Si, (In_Si + Ga_Si) complex, charge -1, spin 1/2, about C3v symmetry, nucleus: Si with 4 Si at 2.35 to 2.36 Å, 7.94 Å from the atom with the most spin, mean of 3 alike
functional: DFT-HSE06
remark: the isotropic part lacks core polarization
isotropic ²⁹Si hyperfine coupling a: -8.51 MHz
axial ²⁹Si hyperfine coupling b (A∥ = a + 2b): -1.50 MHz